DFT results

r2SCAN molecular dynamics predicts that one impact of a neutral 5 eV H atom on bare Si0.5Ge0.5(100), with buckled dimers (p(2×2)) (incident along the normal, aimed at a point 0.1 Å from the highest Si atom, on a line that passes 0.10 Å from Si 0.9 Å below the top and 1.97 Å from Ge 3.1 Å below the top, slab at 0 K) (remark: not checked against measurements; one trajectory, not a mean) has a number of substrate bonds left broken of 0.00.
r2SCAN molecular dynamics gives one impact of a neutral 25 eV Ar atom on H-terminated Si(111) with 5.2 H per nm² replaced by Cl (impinging along the normal, aimed 0.1 Å from the highest Si, with the line 0.10 Å from an H atom 1.5 Å over the top and 0.10 Å from an Si atom in the top level, surface at 0 K) (remark: not checked against measurements; one trajectory, not a mean) a number of lost slab bonds between the atoms that remain, after relaxing of 3 and a N$_{new}$, new bonds in the slab between remaining atoms after relaxing of 7.